freestanding polar orthorhombic (Pmn2_1) HfO2 (101) slab with 8 cation layers, indices referred to a 3.4 × 5.1 × 3.8 Å cell, clean surfaces, faces labeled by the as-cut polarization by HSE06 on r2SCAN+rVV10 geometries (remark: not checked against measurements; the film left that phase as it relaxed, and what it became depends on the search) → excess energy per surface area (mean of both faces, relative to the crystal) 1.485 J/m², energy relative to the bulk monoclinic (P21/c) phase 438.3 meV per cation, vacuum level at the polarization's positive face minus that at its negative face 0.13 eV
freestanding (001)-oriented ZrO2 thin film 6 cation layers thick, cut from the ferroelectric orthorhombic Pca2_1 phase, polar axis along c, uptake of 1 H2O per face per 27 Å² cell, face polarity as cut by LDA on r2SCAN+rVV10 geometries (remark: not checked against measurements; the film left that phase as it relaxed, and what it became depends on the search) → excess energy per surface area (mean of both faces, relative to the crystal and free H2O at 0 K) 0.445 J/m², energy relative to the bulk monoclinic (P21/c) phase and free H2O at 0 K 163.5 meV per cation